(001)-oriented NdScGe surface in I4/mmm, #139, d<sub>slab</sub> = 7.9 Å by DFT (r2SCAN) → net magnetic moment μ 1.32 μB per atom
CuMnGaSeS<sub>2</sub> in P1, #1 by N12 (remark: not the ground state) → net magnetic moment μ 0.83 μB per atom
VCrFeSi in F-43m, #216 by DFT-PBEsol → net magnetic moment μ 0.23 μB per atom
Mg<sub>2</sub>MnI<sub>6</sub> in P-31m, #162 by LAK → net magnetic moment μ 0.56 μB per atom
(110)-oriented Co<sub>2</sub>CuAl<sub>3</sub> surface in P4/mmm, #123, d<sub>slab</sub> = 10.0 Å by WC → net magnetic moment μ 0.11 μB per atom
(100)-oriented Fe<sub>4</sub>Pt<sub>2</sub>Pd<sub>3</sub> surface in C2/m, #12, d<sub>slab</sub> = 8.0 Å by DFT (LDA) → net magnetic moment μ 1.54 μB per atom
FeCoPd<sub>2</sub>Ni<sub>5</sub> in Cm, #8 by rMS-RPBEl → net magnetic moment μ 1.00 μB per atom
(11-20)-oriented Co<sub>2</sub>PdNi<sub>4</sub> surface in R3m, #160, d<sub>slab</sub> = 3.8 Å by DFT (r2SCAN) → net magnetic moment μ 1.08 μB per atom
MnAu<sub>6</sub>Ag<sub>2</sub> in C2/m, #12 by hybrid DFT (HSE06) → net magnetic moment μ 0.51 μB per atom
SrMnRhGe<sub>2</sub>, slab model of the (100) surface, thickness ≈ 8 Å, Cu substituted for the outermost Mn by DFT-PBEsol → net magnetic moment μ 0.22 μB per atom
FePt<sub>2</sub>Zn in P4/mmm, #123 by WC → net magnetic moment μ 0.85 μB per atom
Zr<sub>3</sub>VS<sub>8</sub> in R-3m, #166 by rVV10 → net magnetic moment μ 0.08 μB per atom
Co<sub>8</sub>Ni<sub>3</sub> in C2/m, #12 by DFT-PBEsol → net magnetic moment μ 1.36 μB per atom
(100)-oriented Co<sub>3</sub>Ag<sub>2</sub>Al surface in C2/m, #12, d<sub>slab</sub> = 4.1 Å by WC → net magnetic moment μ 0.82 μB per atom
(110)-oriented RuIr<sub>4</sub>Co<sub>3</sub> surface in P4/mmm, #123, d<sub>slab</sub> = 5.6 Å by vdW-DF-cx → net magnetic moment μ 0.61 μB per atom
ZrFe<sub>4</sub>SiGe in Cmmm, #65 by rVV10 → net magnetic moment μ 0.47 μB per atom
Fe3Al2Si in P63/mmc, (10-10) surface, 4.1 Å film by HISS → net magnetic moment μ 1.33 μB per atom
SrMgZn, slab model of the (001) surface, approximately 8 Å thick, indexed in the ordered unit cell, with Eu on the outermost Sr sites by DFT (LDA) → net magnetic moment μ 2.37 μB per atom
Sc<sub>2</sub>Mn<sub>2</sub>CSi<sub>2</sub> in I4/mmm, #139 by hybrid DFT (HSE06) → net magnetic moment μ 1.15 μB per atom
(101)-oriented UCuSb<sub>2</sub> surface in P4/nmm, #129, d<sub>slab</sub> = 7.8 Å by PBEsol+SOC → net magnetic moment μ 0.48 μB per atom
TiAu3Zn2 in P4/mmm, (110) surface, 10.8 Å film by SCAN+rVV10 → net magnetic moment μ 0.19 μB per atom
Zn2Cr3AlSe8 in R-3m by HSE12 → net magnetic moment μ 0.64 μB per atom
Ni<sub>9</sub>AgAu<sub>2</sub>C<sub>3</sub> in P-3m1, #164 by DFT-PBEsol → net magnetic moment μ 0.11 μB per atom
(110)-oriented HfMnIrRh surface in F-43m, #216, d<sub>slab</sub> = 6.6 Å by DFT (LDA) → net magnetic moment μ 1.05 μB per atom